D019 Mg3Sn; r2SCAN, from the optical spectrum; free-carrier plasma energy 6.17 eV
ThBiSb [No. 129]; r2SCAN, from the optical spectrum; free-carrier plasma energy 4.44 eV
Y5Sb3 [No. 193]; r2SCAN, from the optical spectrum; free-carrier plasma energy 2.52 eV
La2InSb4 [No. 115], wavelength: 555, thickness: 200; PBEsol, from the optical spectrum; free-carrier plasma energy 3.95 eV
Sc2Sn5 [Pmmn]; r2SCAN, from the optical spectrum; free-carrier plasma energy 4.41 eV
HfZr5N3 [Cmmm]; r2SCAN, from the optical spectrum; free-carrier plasma energy 3.89 eV
La2YCo [No. 62]; r2SCAN, from the optical spectrum; free-carrier plasma energy 1.59 eV
NbS [P-6m2]; r2SCAN, from the optical spectrum; free-carrier plasma energy 6.09 eV